Computed values

Calculations on CH2NH2 adsorbed on Si-terminated CoSi2(111) with rev-vdW-DF2 yield a minimum bond length from adsorbed-species carbon to surface silicon of 1.92 angstrom, a minimum bond length from adsorbed-species nitrogen to surface cobalt of 2.10 angstrom, a C–H bond length in the adsorbate of 1.10 angstrom, a C–N bond length in the adsorbate of 1.49 angstrom and a N–H bond length in the adsorbate of 1.03 angstrom. With DD-PBE0, we obtain for Cl occupying the oxygen site in underdense a-InGaZnO₄ (ρ = 4.75 g cm⁻³) (O site, original bond lengths Ga–O 1.88 Å, Zn–O 2.01 Å, In–O 2.26 and 2.45 Å) (remark: a learned potential made the glass; not checked against measurements; one site in one model) a transition level (+1/-1) below E_c of 0.62 eV.